Computed values

When neutral Va<sub>Si</sub> (next to 3 C and 1 Ge) in ordered Ge<sub>2.5</sub>Si<sub>2.5</sub>C (space group P3m1) (36-atom host supercell, chemical potentials taken from the elemental phases) is calculated with MACE-MPA-0 (machine-learned potential), the formation energy is 0.83 eV.
When a neutral In-on-As antisite in InGa3As2Sb2 (space group C2) (32-atom cell, from the pure elements) is calculated with DFT (r2SCAN) (remark: doubtful), the formation energy is 1.90 eV.
When neutral Va<sub>Cd</sub> in CdHgSeTe (space group R3m) (28-atom host supercell, chemical potentials taken from the elemental phases) is calculated with r2SCAN+rVV10 (remark: doubtful: it includes the strain energy of another functional's geometry), the formation energy is 2.79 eV.
We ran mBEEF on a neutral In-on-Al antisite in In2AlP2As (space group Cm) (36-atom cell, from the pure elements) (remark: doubtful: it includes the strain energy of another functional's geometry) and found that its formation energy is 0.88 eV.